DFT results

We ran r²SCAN+rVV10 on a (010)-oriented surface of montroydite (HgO) (Pnma) (HgO-terminated, with HgO beneath, from the bulk band edges) and found that its electron affinity χ is 4.28 eV.